Computed values

Cu$_5$As$_2$ in Ibam, no. 72 | DFT-r2SCAN | principal EFG component V$_{zz}$ at the As site: -4.07 ×10²¹ V/m² | η of the EFG at As: 0.51 | size of the As NMR quadrupolar coupling C$_Q$: 30.6 MHz | highest zero-field quadrupole resonance frequency of the As nuclei: 16.0 MHz
Cs$_2$HAsO$_4$·2H$_2$O in P2$_1$/c, no. 14 | DFT-r2SCAN | G: 9.1 GPa | Young's modulus: 24.5 GPa | Poisson's ratio ν: 0.34 | crystallographic density D$_x$: 3.64 g/cm^3 | bulk modulus of elasticity: 24.7 GPa | universal anisotropy factor A$_U$: 1.7
K$_3$PaPu$_2$Se$_6$ in C2/m, no. 12 | r2SCAN+rVV10 | density of states at the Fermi level with spin-orbit coupling: 0.76 per eV per atom
CuMn$_3$Cr$_2$(PO$_4$)$_6$ in P1, no. 1 | r2SCAN+U | computed lowest direct bandgap: 0.91 eV
Na2CeS3 in C2/m | DFT-HSE06 | computed E$_g$: 2.46 eV
Na$_4$CuAuAs$_2$ in C2/m, no. 12 | DFT-r2SCAN | n(As 4p) per atom summed over filled states: 4.5 | centroid of the occupied As 4p PDOS (E$_{VBM}$ = 0): -2.02 eV
Cu2AgZn2Ga2 in C2/m | DFT-r2SCAN | absorption cross section per particle volume (C$_{abs}$/V) for a small sphere immersed in water, 400 to 700 nm: 10 μm²/μm³ | absorption cross section per particle volume (C$_{abs}$/V) for a small sphere immersed in water, 700 to 1350 nm: 2.2 μm²/μm³
YbPdF4 in I4/mcm | DFT-r2SCAN | 11 component of the elastic stiffness tensor in Voigt notation: 143 GPa | 12 component of the elastic stiffness tensor in Voigt notation: 78.5 GPa | 13 component of the elastic stiffness tensor in Voigt notation: 81.0 GPa | 33 component of the elastic stiffness tensor in Voigt notation: 181 GPa | 44 component of the elastic stiffness tensor in Voigt notation: 30.4 GPa | 66 component of the elastic stiffness tensor in Voigt notation: 48.4 GPa
Mg$_2$Zr$_2$Pt$_3$ in R3m, no. 160 | DFT-r2SCAN | mean atomic volume: 18.8 A^3/atom
VF5 in P212121 | r2SCAN+rVV10 | E_above_hull: 0.0 meV atom⁻¹ | E$_{coh}$ per atom: 4.51 eV per atom | crystallographic density D$_x$: 3.24 g/cm^3
C$_{10}$H$_{24}$BrN$_2$NaO$_5$ in C2, no. 5 | r2SCAN+rVV10 | size of the N NMR quadrupolar coupling C$_Q$: 0.149 MHz | highest zero-field quadrupole resonance frequency of the N nuclei: 0.134 MHz | principal EFG component V$_{zz}$ at the Br site: 1.02 ×10²¹ V/m² | η of the EFG at Br: 0.35 | size of the Br NMR quadrupolar coupling C$_Q$: 7.60 MHz | highest zero-field quadrupole resonance frequency of the Br nuclei: 3.88 MHz
Sc$_2$Zn$_3$Ga$_3$ in Pmmm, no. 47 | DFT-r2SCAN | G: 61.7 GPa | Young's modulus: 150 GPa | Poisson's ratio ν: 0.22 | crystallographic density D$_x$: 6.25 g/cm^3 | bulk modulus of elasticity: 88.9 GPa | universal anisotropy factor A$_U$: 0.13